Calculated properties

According to DFT-HSE06, an interstitial nitrogen atom in diamond cubic Si (neutral charge state with 1 unpaired electron) (remark: from a small supercell, whose images affect the defect strongly) has a d(N–Si) to the closest Si atom of 1.72 Å, a bond-stretching force constant k between N and its nearest Si neighbor of 20.8 eV/Å², a distance between N and its 2nd closest neighboring Si atom of 1.76 Å, a k_stretch(N–Si) for the 2nd closest Si atom to N of 14.5 eV/Å², a d(N–Si) for the 3rd nearest Si atom of 1.77 Å and a N–Si stretching force constant for the 3rd nearest Si atom of 14.1 eV/Å².